Simulation summary

Crystal, Symmetry, Theory, Transverse speed of sound in a polycrystal [km/s], Elastic Debye temperature [K]
orthorhombic Rb2MgHF3, "Immm, No. 71", DFT-PBEsol, 2.355, 308.6